{"compound": "O8Pu3Y", "space_group": "R-3m", "method": "r2SCAN+U", "calculated total gap width in the non-metallic spin channel [eV]": 3.10}
{"compound": "Br12Mn3NaRb4", "space_group": "Im-3m", "method": "r2SCAN+U+rVV10", "calculated total gap width in the non-metallic spin channel [eV]": 3.84}